SrMn₂As₂ (P3̄m1) | r2SCAN | formation energy -0.93 eV/atom
TcFeRuSi (F-43m) | r2SCAN | bulk modulus 267 GPa
Li₄ZnBeO₄ (I4̄2m) | r2SCAN | bulk modulus 123 GPa
Ge₂S₃F₂ (P2₁/c) | r2SCAN | volume 22.6 Å³/atom